First-principles data

Co-Ir-Ni-Ag compound Co<sub>2</sub>Ir<sub>2</sub>NiAg (space group Amm2), 120° magnetic spiral / DFT (PBEsol) (remark: doubtful) / ΔE with respect to the parallel-spin start 59.75 meV per Co atom
Ca-Co-Cd compound Ca<sub>2</sub>Co<sub>3</sub>Cd (space group R-3m), magnetic moments in a 120° arrangement / HISS (remark: doubtful) / ΔE with respect to the parallel-spin start 132.4 meV per Co atom
CoB2O4 (space group C2/c), spins up-up-down-down / PBEsol+U (remark: doubtful: the run may have ended in a false, metastable or unconverged electronic or spin state) / ΔE with respect to the parallel-spin start 205.9 meV per Co atom
Sc-Pt-Co compound ScPtCo<sub>2</sub> (space group P4/mmm), ↑↓↑↓ spin order / HISS (remark: doubtful) / ΔE with respect to the parallel-spin start -84.40 meV per Co atom
cobaltous oxide (space group F-43m), tetrahedral spin order / rVV10 (remark: doubtful) / ΔE with respect to the parallel-spin start -122.9 meV per Co atom
Co (space group Fm-3m), spins tetrahedral / DFT (PBEsol) (remark: doubtful) / ΔE with respect to the parallel-spin start 152.1 meV per Co atom
Mo-Co-Pt compound MoCoPt<sub>2</sub> (space group Pmm2), up-up-down-down magnetic structure / r2SCAN meta-GGA (remark: doubtful) / ΔE with respect to the parallel-spin start 14.96 meV per Co atom
defect chalcopyrite cobalt thiogallate, 120° magnetic spiral / HSE06 hybrid DFT (remark: doubtful: the k-mesh, or the interpolation on it, may be too coarse) / ΔE with respect to the parallel-spin start 0.754 meV per Co atom
Pt-Co compound PtCo<sub>2</sub> (space group Fd-3m), tetrahedral spin order / DFT (PBEsol) (remark: doubtful) / ΔE with respect to the parallel-spin start 230.3 meV per Co atom